Computed values

Sr2ScPd4Sn3 (space group #115)
functional: r2SCAN
g(EF): 0.46 per eV per atom

Ti4SnC2 (space group #166)
functional: r2SCAN
g(EF): 0.46 per eV per atom

Ti3VS4 (space group #10)
functional: r2SCAN
g(EF): 0.57 per eV per atom

ordered Mg0.5Zn1.5Ag3 (space group #11)
functional: r2SCAN
g(EF): 0.28 per eV per atom

Sc2FeIrGa4 (space group #38)
functional: r2SCAN
g(EF): 0.51 per eV per atom

Pd2CuZn6 (space group #191)
functional: r2SCAN
g(EF): 0.32 per eV per atom

La2In3 (space group P4/mbm)
functional: r2SCAN
g(EF): 0.64 per eV per atom

Hf4AuZnN2 (space group #187)
functional: r2SCAN
g(EF): 0.44 per eV per atom

BaSrLa2Ir (space group #123)
functional: r2SCAN
g(EF): 0.81 per eV per atom

Y2RhIr (space group #225)
functional: r2SCAN
g(EF): 0.35 per eV per atom

YCoIn4 (space group #51)
functional: r2SCAN
g(EF): 0.21 per eV per atom

CeCuGe2 (space group #63)
functional: r2SCAN
g(EF): 0.42 per eV per atom